Simulation summary

| compound | system | method | remark | result |
|---|---|---|---|---|
| CH2NHC* dissociation to CHNHC* + H* at the (111) surface of nickel | - | RPBE//rev-vdW-DF2 | not checked against measurements | ΔE_rxn (species adsorbed separately) 0.25 eV |
| amorphous phase of HfSiO4 | reaction Si-O + H2 → Si-H + H-O of one molecule with one Si-O bond, for one representative 1.61 Å Si–O bond, attacked Si coordinated by 4 O, leaving O by 2 Si, Si–O–Si angle 136° | r²SCAN+rVV10 | this method missed its lab check on reaction energies; a learned potential made the glass; other bonds change too; the search is unsure in glasses with a metal; the attacked bond doesn't fully break | reaction energy relative to the gas-phase molecule and the pristine glass (negative = exothermic) 1.80 eV |
| amorphous HfO2 film surface with an areal OH density of 6.7/nm² | reaction Hf(NMe2)4 → HfC8H24N4(H)* (in which the surface's O-H bond parts, with what it took from the surface in brackets; Hf(NMe2)4 = tetrakis(dimethylamido)hafnium) at a full inhibitor layer of chlorotrimethylsilane (bound by SiMe3Cl + H* → SiC3H9* + HCl; 2.5 per nm²), less one molecule per cell,, 1.19 nm² surface unit cell | r²SCAN+rVV10 | not checked against measurements; a product has no bond to the surface, and might desorb; one patch of a glass that a learned potential made | reaction energy from the separated reactants to the adsorbed products -1.05 eV |
| the reaction CHCHCHCHC* → CCHCHCHC* + H* on Rh(111) | - | optB88-vdW//rev-vdW-DF2 | not checked against measurements | ΔE_rxn (species adsorbed separately) -0.21 eV |
| hydrogen transfer from adsorbed SiH2OCH(CH2N(CH3)2)(CH3) to the Si-terminated (111) face of NiSi2 (forming SiHOCH(CH2N(CH3)2)(CH3)* + H*) | - | r²SCAN+rVV10//rev-vdW-DF2 | not checked against measurements | ΔE_rxn (species adsorbed separately) 0.20 eV |
| CH2CHCC* dissociation to CHCHCC* + H* at the (321) surface of molybdenum | - | optB88-vdW//rev-vdW-DF2 | not checked against measurements | ΔE_rxn (species adsorbed separately) -0.36 eV |
| WO* dissociation to W* and O* on the W(110) surface | - | RPBE//rev-vdW-DF2 | this method puts whole depositions too far uphill | ΔE_rxn (species adsorbed separately) -0.43 eV |
| the reaction cyclo[CH2CH2CHCHCH]* → CpH* + H* on Al-terminated Al3Ti(110) | - | optB88-vdW//rev-vdW-DF2 | not checked against measurements | ΔE_rxn (species adsorbed separately) 0.38 eV |
| reaction Ru(C2H5)Cp(CO)2* + O* → Ru(C2H5)Cp(CO)* + CO2* on Ru(0001) | - | optB88-vdW//rev-vdW-DF2 | this method puts whole depositions too far uphill | ΔE_rxn (species adsorbed separately) 0.86 eV |
| the reaction Al(CH3)3Cl* → Al(CH3)3* + Cl* on Cu(111) | - | optB88-vdW//rev-vdW-DF2 | this method puts whole depositions too far uphill | ΔE_rxn (species adsorbed separately) -0.11 eV |
| (2×1) phase of H-covered Si(001) | reaction H* + H* → H2(g) (recombinative desorption) with one atom from each of two neighbouring top atoms that aren't dimerised (SiH-H and SiH-H), surface cell area 2.36 nm² | RPBE//r²SCAN+rVV10 | not checked against measurements | ΔE to the non-interacting products (reaction energy) -0.09 eV; ΔE_rxn (adsorbed products, before desorption) -0.06 eV; energy required to desorb the gaseous product -0.03 eV |
| reaction Mo((CH3)3CNH)((CH3)3CN)(NH3)* → Mo((CH3)3CNH)((CH3)3CN)(NH2)* + H* on Mo/N-terminated β-Mo2N(001) | - | rev-vdW-DF2 | this method puts whole depositions too far uphill; the program warned about an electronic state | ΔE_rxn (species adsorbed separately) -0.71 eV |